| formula | symmetry | lab value | method | shear modulus μ [GPa] | elastic modulus [GPa] | Poisson's ratio (μ) | volumetric mass density [g/cc] | K [GPa] | elastic anisotropy (universal index) |
|---|---|---|---|---|---|---|---|---|---|
| RhSiTe3 | #148 | - | r²SCAN+rVV10 | 20.5 | 52.0 | 0.27 | 6.45 | 25.8 | 5.4 |
| CrV3O10 | #115 | - | r²SCAN+U+rVV10 | 40.9 | 103 | 0.26 | 3.53 | 52.3 | 2.3 |
| Eu2BN2Br | #166 | - | r2SCAN | 17.9 | 48.1 | 0.34 | 5.64 | 51.5 | 1.0 |
| HfTa2Fe3 | P4/mmm | - | r2SCAN | 74.0 | 196 | 0.33 | 13.2 | 187 | 0.20 |
| dhcp Co | P63/mmc | Co (fcc + hcp): Poisson's ratio = 0.32 (polycrystal, cast, mixed 33% fcc and 67% hcp); Co (hcp, P63/mmc): Young's modulus = 211 GPa, bulk modulus = 186 GPa; Co (hexagonal, P63/mmc): density = 8.9 g/cm³ (298 K); Co (ε, hexagonal, P63/mmc): shear modulus = 76 GPa | r2SCAN | 106 | 274 | 0.30 | 9.16 | 223 | 0.25 |
| Mg4Rh2SnGe | #187 | - | r2SCAN | 48.3 | 123 | 0.28 | 5.61 | 87.8 | 0.28 |
| SmRh3Si2 | #191 | - | r2SCAN | 109 | 273 | 0.26 | 8.86 | 187 | 0.07 |
| AlNb4Te8 | #160 | - | r²SCAN+rVV10 | 28.3 | 73.6 | 0.30 | 6.69 | 61.7 | 0.26 |
| HfCrFeAl | #216 | - | r2SCAN | 100 | 240 | 0.19 | 8.84 | 131 | 0.18 |
| BaZnSiS4 | #43 | - | r²SCAN+rVV10 | 20.1 | 52.1 | 0.29 | 3.47 | 41.6 | 0.62 |
| Sr2P3 | #14 | - | r²SCAN+rVV10 | 29.1 | 72.4 | 0.24 | 3.63 | 46.7 | 0.22 |
| Ti4NbRh5 | P4/mmm | - | r2SCAN | 68.9 | 186 | 0.35 | 8.88 | 207 | 0.28 |